Formula, Symmetry, System, Method, Remark, ε(+/0) − Ev [eV], Ec − ε(+/0) [eV], ε(−/3−) − Ev [eV], Ec − ε(−/3−) [eV]
trigonal Ta2BaO6, #162, Dy_Ba, r2SCAN with HSE06 band edges, 4f levels left out, 4.38, 1.56, 4.85, 1.08